First-principles data

amorphous InGaZnO4 of low density (4.75 g/cm³), O atom (bonded to 2 In, 1 Ga and 1 Zn; to 2 In and 1 Ga without the defect; 3.32 Å from the defect) at an O vacancy (charge 0; the missing O was bonded to 2 In and 1 Ga; nearest metals In at 1.5 Å, Ga at 1.9 Å, Zn at 3.0 Å, In at 3.1 Å and Ga at 3.4 Å)
functional: r²SCAN
remark: not checked against measurements; a learned potential made the glass; includes a lasting rearrangement of the glass; with the core hole its sign may differ
O 1s XPS binding energy shift (initial-state approximation) referenced to the mean of all O sites in the defect-free film: -0.05 eV
O 1s binding energy shift in the initial-state approximation, relative to the same atom without the defect: 0.12 eV